HfZrInC (space group R3m)
functional: r²SCAN
calculated band gap: 0.00 eV

K2TbIO6 (space group Fm-3m)
functional: HSE
remark: 4f levels left out
calculated band gap: 4.24 eV

CsCuAlF6 (space group Imma)
functional: HSE
calculated band gap: 4.66 eV

PdRhF6 (space group P21/c)
functional: HSE
calculated band gap: 1.68 eV

Sr6CaHf(BO3)6 (space group R-3)
functional: GW (G0W0 from r2SCAN)
calculated band gap: 7.69 eV

Ga2TaSbO8 (space group Cmmm)
functional: r²SCAN
calculated band gap: 2.35 eV

K4MgU3O12 (space group Im-3m)
functional: HSE
calculated band gap: 4.06 eV

NaTlInCl3 (space group P21/m)
functional: HSE
calculated band gap: 1.28 eV

CrTi3V2(PO4)6 (space group R3)
functional: HSE
calculated band gap: 1.63 eV

Sr2CaWN4 (space group Pmn21)
functional: HSE
calculated band gap: 3.12 eV

WAlSi (space group P3212)
functional: r²SCAN
calculated band gap: 0.00 eV

Ba4AsSe3 (space group Pm-3m)
functional: r2SCAN+rVV10
calculated band gap: 0.00 eV

BaCrF4 (space group C2/m)
functional: HSE
calculated band gap: 4.27 eV

OsO2 (osmium dioxide) (space group P42/mnm)
functional: HSE
calculated band gap: 0.00 eV

SrBiO3 (space group R3)
functional: GW (G0W0 from r2SCAN)
calculated band gap: 3.35 eV

Ti3In (space group Pm-3m)
functional: r²SCAN
calculated band gap: 0.00 eV

Rb2Ga2O(OH)6 (space group Aea2)
functional: HSE
calculated band gap: 5.68 eV

La4BiSbAs2 (space group P2/m)
functional: HSE
calculated band gap: 0.00 eV

Cs2TlAg3Cl6 (space group P4/mmm)
functional: HSE
calculated band gap: 1.99 eV

ScHfCo2 (space group P4/mmm)
functional: r²SCAN
calculated band gap: 0.00 eV

Na3Ca2ZrO6 (space group C2/m)
functional: r²SCAN
calculated band gap: 0.00 eV

Na3CoPd3O8 (space group C2/m)
functional: HSE
calculated band gap: 1.63 eV

La4Ag3Au (space group Pmm2)
functional: r²SCAN
calculated band gap: 0.00 eV

Ra3CoTa2O9 (space group P-3m1)
functional: r2SCAN+U
calculated band gap: 3.06 eV

Na2AgCuF6 (space group P21/c)
functional: r²SCAN
calculated band gap: 0.50 eV

orthorhombic antimony selenide
functional: HSE
calculated band gap: 0.89 eV
measured: band gap = 1.2 eV (orthorhombic, 0 K, approximate)

K3Ce3ZrS8 (space group R-3m)
functional: HSE
calculated band gap: 2.61 eV

AlCr3VS8 (space group R3m)
functional: HSE
calculated band gap: 1.47 eV

La4GeTe2Se (space group P2/m)
functional: HSE
calculated band gap: 0.00 eV

LiPbNpO5 (space group C2/c)
functional: HSE
calculated band gap: 2.89 eV

PbCd2HfO6 (space group R3)
functional: HSE
calculated band gap: 2.78 eV

GdCl4 (space group C2/m)
functional: r2SCAN+rVV10
calculated band gap: 3.19 eV